NaUO3 (Pm-3m) by WC => calculated E_gap 0.35 eV
Mg5Zn (Amm2), +2% (100) biaxial strain by HISS => calculated E_gap 0.00 eV
IrAl8 (I4/mmm), -2.25% (110) biaxial strain by DFT-LDA => calculated E_gap 0.00 eV
Au3Cd (I4/mmm), under uniaxial strain of -2% in the [110] direction by DFT (PBEsol) => calculated E_gap 0.00 eV
HgN6 (P2_1/c) by rev-vdW-DF2 => calculated E_gap 2.40 eV
SnPbCd2Br4I4 (P-1) by HSE06 hybrid DFT => calculated E_gap 2.92 eV
RbCuF6 (R-3), on the lattice of CsCuF6 by MS1 => calculated E_gap 1.28 eV
TiS2Br2 (C2/m) by HSE06+D3 => calculated E_gap 2.01 eV
SnZn5SeTe5 (Cm) by HSE06 hybrid DFT => calculated E_gap 1.21 eV
HfSnVS6 (P312) by sX-LDA => calculated E_gap 0.00 eV
MgCoNi3O8 (R-3m), +3% (11-20) biaxial strain by HSE06 hybrid DFT => calculated E_gap 0.00 eV
ZnAuAg3 (Cm), Cm configuration, 100% heteroatomic pairs by HSE06 hybrid DFT => calculated E_gap 0.00 eV
C7H8O2Te (P-1), 2 GPa by HSE06+D3(BJ) => calculated E_gap 2.52 eV
CaMg2S3 (C2/m) by HLE16 => calculated E_gap 4.08 eV
In2ZrCl6 (P-31m), 4.5 GPa by SCAN0 => calculated E_gap 2.83 eV
Rb3K2CuAsP (R-3m), R-3m configuration, 100% heteroatomic pairs by DD-r²SCANH => calculated E_gap 2.03 eV